Calculated properties

gas-phase reaction SnH3(OiPr) → SnH3 + OiPr / a collision-limit estimate on CCSD(T)//PBE0-D3(BJ) (remark: not checked against measurements) / log10(k∞,max/s⁻¹) at 200 °C: -18.7 / log10(k∞,max/s⁻¹) at 300 °C: -12.2 / log10(k∞,max/s⁻¹) at 400 °C: -7.7
gas-phase reaction NbCl5(OH2) → NbCl5 + H2O / a collision-limit estimate on ωB97M-V//PBE0-D3(BJ) (remark: not checked against measurements) / log10(k∞,max/s⁻¹) at 200 °C: 9.4 / log10(k∞,max/s⁻¹) at 300 °C: 10.6 / log10(k∞,max/s⁻¹) at 400 °C: 11.4
the gas-phase reaction PtBr4 → PtBr3 + Br / a collision-limit estimate on PBE0-D3(BJ) (remark: not checked against measurements; the functionals disagree widely; a ground state's spin is unsure) / log10(k∞,max/s⁻¹) at 200 °C: -0.6 / log10(k∞,max/s⁻¹) at 300 °C: 2.5 / log10(k∞,max/s⁻¹) at 400 °C: 4.6
gas-phase reaction BiH2(NHMe) → BiH2 + NHMe / a collision-limit estimate on ωB97M(2)//PBE0-D3(BJ) (remark: not checked against measurements) / log10(k∞,max/s⁻¹) at 200 °C: -3.1 / log10(k∞,max/s⁻¹) at 300 °C: 0.6 / log10(k∞,max/s⁻¹) at 400 °C: 3.2
gas-phase reaction MoCl(NH2)4 → MoCl(NH2)3 + NH2 / a collision-limit estimate on CCSD(T)//PBE0-D3(BJ) (remark: not checked against measurements; a ground state's spin is unsure) / log10(k∞,max/s⁻¹) at 200 °C: -10.6 / log10(k∞,max/s⁻¹) at 300 °C: -5.5 / log10(k∞,max/s⁻¹) at 400 °C: -1.9
gas-phase reaction GeEt2 → GeEt + Et / a collision-limit estimate on ωB97M-V//PBE0-D3(BJ) (remark: not checked against measurements) / log10(k∞,max/s⁻¹) at 200 °C: -8.3 / log10(k∞,max/s⁻¹) at 300 °C: -3.4 / log10(k∞,max/s⁻¹) at 400 °C: 0.1
gas-phase reaction Ni(MeCp)(allyl) → Ni(MeCp) + allyl / a collision-limit estimate on r2SCAN-D4//PBE0-D3(BJ) (remark: not checked against measurements) / log10(k∞,max/s⁻¹) at 200 °C: -18.7 / log10(k∞,max/s⁻¹) at 300 °C: -11.9 / log10(k∞,max/s⁻¹) at 400 °C: -7.2
gas-phase reaction BiH2(OiPr) → BiH2 + OiPr / a collision-limit estimate on r2SCAN-D4//PBE0-D3(BJ) (remark: not checked against measurements) / log10(k∞,max/s⁻¹) at 200 °C: -5.7 / log10(k∞,max/s⁻¹) at 300 °C: -1.5 / log10(k∞,max/s⁻¹) at 400 °C: 1.4
the gas-phase reaction MgCp(SMe) → MgCp + SMe / a collision-limit estimate on ωB97M(2)//PBE0-D3(BJ) (remark: not checked against measurements) / log10(k∞,max/s⁻¹) at 200 °C: -16.8 / log10(k∞,max/s⁻¹) at 300 °C: -10.8 / log10(k∞,max/s⁻¹) at 400 °C: -6.6
gas-phase reaction Al(OtBu)3 → Al(OtBu)2 + OtBu / a collision-limit estimate on PBE0-D3(BJ) (remark: not checked against measurements) / log10(k∞,max/s⁻¹) at 200 °C: -30.0 / log10(k∞,max/s⁻¹) at 300 °C: -21.0 / log10(k∞,max/s⁻¹) at 400 °C: -14.7
the gas-phase reaction Ti(OH) → Ti + OH / a collision-limit estimate on ωB97M-V//PBE0-D3(BJ) (remark: not checked against measurements; a ground state's spin is unsure) / log10(k∞,max/s⁻¹) at 200 °C: -31.3 / log10(k∞,max/s⁻¹) at 300 °C: -23.1 / log10(k∞,max/s⁻¹) at 400 °C: -17.3
the gas-phase reaction Ca(iPr-amd)2 → Ca(iPr-amd) + iPr-amd, iPr-amd: N,N'-diisopropylacetamidinato / a collision-limit estimate on ωB97M(2)//PBE0-D3(BJ) (remark: not checked against measurements) / log10(k∞,max/s⁻¹) at 200 °C: -26.4 / log10(k∞,max/s⁻¹) at 300 °C: -18.2 / log10(k∞,max/s⁻¹) at 400 °C: -12.4
gas-phase reaction [LiCl]2 → 2 LiCl / a collision-limit estimate on r2SCAN-D4//PBE0-D3(BJ) (remark: not checked against measurements) / log10(k∞,max/s⁻¹) at 200 °C: -6.5 / log10(k∞,max/s⁻¹) at 300 °C: -2.5 / log10(k∞,max/s⁻¹) at 400 °C: 0.3
gas-phase reaction WO2(OMe)2 → WO2(OMe) + OMe / a collision-limit estimate on CCSD(T)//PBE0-D3(BJ) (remark: not checked against measurements) / log10(k∞,max/s⁻¹) at 200 °C: -29.9 / log10(k∞,max/s⁻¹) at 300 °C: -21.3 / log10(k∞,max/s⁻¹) at 400 °C: -15.3
gas-phase reaction [GaMe2(SMe)]2 → 2 GaMe2(SMe) / a collision-limit estimate on PBE0-D3(BJ) (remark: not checked against measurements) / log10(k∞,max/s⁻¹) at 200 °C: 4.1 / log10(k∞,max/s⁻¹) at 300 °C: 6.8 / log10(k∞,max/s⁻¹) at 400 °C: 8.7
the gas-phase reaction Ca(NH2)2 → Ca(NH2) + NH2 / a collision-limit estimate on r2SCAN-D4//PBE0-D3(BJ) (remark: not checked against measurements) / log10(k∞,max/s⁻¹) at 200 °C: -17.1 / log10(k∞,max/s⁻¹) at 300 °C: -11.2 / log10(k∞,max/s⁻¹) at 400 °C: -7.0
gas-phase reaction TiF4(PMe3) → TiF4 + PMe3 / a collision-limit estimate on ωB97M(2)//PBE0-D3(BJ) (remark: not checked against measurements) / log10(k∞,max/s⁻¹) at 200 °C: 10.7 / log10(k∞,max/s⁻¹) at 300 °C: 11.9 / log10(k∞,max/s⁻¹) at 400 °C: 12.8
gas-phase reaction ReCp(CO)2(SMe2) → ReCp(CO)2 + Me2S / a collision-limit estimate on CCSD(T)//PBE0-D3(BJ) (remark: not checked against measurements) / log10(k∞,max/s⁻¹) at 200 °C: -3.9 / log10(k∞,max/s⁻¹) at 300 °C: 0.1 / log10(k∞,max/s⁻¹) at 400 °C: 2.9
the gas-phase reaction HfEt(OMe)3 → HfEt(OMe)2 + OMe / a collision-limit estimate on ωB97M(2)//PBE0-D3(BJ) (remark: not checked against measurements) / log10(k∞,max/s⁻¹) at 200 °C: -37.3 / log10(k∞,max/s⁻¹) at 300 °C: -27.3 / log10(k∞,max/s⁻¹) at 400 °C: -20.3
gas-phase reaction NiCl2(NH2Me) → NiCl2 + MeNH2 / a collision-limit estimate on ωB97M-V//PBE0-D3(BJ) (remark: not checked against measurements) / log10(k∞,max/s⁻¹) at 200 °C: 2.5 / log10(k∞,max/s⁻¹) at 300 °C: 5.0 / log10(k∞,max/s⁻¹) at 400 °C: 6.7
gas-phase reaction SeMe(NHtBu) → SeMe + NHtBu / a collision-limit estimate on ωB97M(2)//PBE0-D3(BJ) (remark: not checked against measurements) / log10(k∞,max/s⁻¹) at 200 °C: -6.8 / log10(k∞,max/s⁻¹) at 300 °C: -2.3 / log10(k∞,max/s⁻¹) at 400 °C: 0.9
the gas-phase reaction NiCl2 → NiCl + Cl / a collision-limit estimate on r2SCAN-D4//PBE0-D3(BJ) (remark: not checked against measurements) / log10(k∞,max/s⁻¹) at 200 °C: -29.0 / log10(k∞,max/s⁻¹) at 300 °C: -21.0 / log10(k∞,max/s⁻¹) at 400 °C: -15.5
gas-phase reaction TiCp2H2 → TiCp2H + H / a collision-limit estimate on ωB97M-V//PBE0-D3(BJ) (remark: not checked against measurements) / log10(k∞,max/s⁻¹) at 200 °C: -6.9 / log10(k∞,max/s⁻¹) at 300 °C: -2.8 / log10(k∞,max/s⁻¹) at 400 °C: 0.1
gas-phase reaction MoOBr4 → MoBr4 + O / a collision-limit estimate on PBE0-D3(BJ) (remark: not checked against measurements) / log10(k∞,max/s⁻¹) at 200 °C: -29.8 / log10(k∞,max/s⁻¹) at 300 °C: -21.7 / log10(k∞,max/s⁻¹) at 400 °C: -16.0